DFT results

Formula  System  Functional  Remark  d_min(Co-Cu) [Å]  Minimum Co–Co separation [Å]  net Bader charge of the Co solute atom [e]  Change in grain boundary normal expansion with respect to the clean boundary [Å]  Co impurity moment [μB]
cobalt at the Σ19 (331)[1-10] symmetric tilt grain boundary in fcc copper  replacing Cu, 3.59 solute atoms per nm²  r2SCAN  the solute's site lies off the boundary plane  2.44  2.53  0.15  0.01  1.81